Simulation summary

| Formula | Symmetry | System | Method | Remark | Result | experiment |
|---|---|---|---|---|---|---|
| GdPd2P2 (100) surface | I4/mmm | d_slab = 4.1 Å | r2SCAN | - | largest spin moment on one atom 7.037 μB | - |
| ferroelectric sodium nitrite (100) surface | - | d_slab = 5.3 Å | SevenNet-0 (machine-learned potential) | - | surface energy 0.24 J/m2 | - |
| InGaTe2 | R-3m | neutral In vacancy, 28-atom cell, from the pure elements | PBEsol+D3(BJ) | doubtful: it includes the strain energy of another functional's geometry | formation energy 0.59 eV | - |
| ordered Al0.25In0.75P | P-43m | neutral P-on-In antisite (P_In), vs. pure elements, 32 atoms/cell | r2SCAN | - | formation energy 2.84 eV | - |
| Mn2FeNi | P4mm | - | MEAM (force field) | - | volume 12.0 Å³/atom | - |
| L12 TiPt3 | Pm-3m | - | PBEsol | - | mean Fermi velocity 2.774 10⁵ m/s | - |
| 2H-silver (0001) surface | - | d_slab = 14.5 Å | PBE+SOC | doubtful: it includes the strain energy of another functional's geometry | surface energy 0.86 J/m2 | Ag (Fm-3m): mean surface energy = 1.14 J/m² (crystal-vapour) |
| ordered HgS0.25Te0.75 | Pmm2 | neutral H in an interstitial position (H_i), 32-site supercell | PBE | - | calculated gap between filled and empty levels 0.000 eV | - |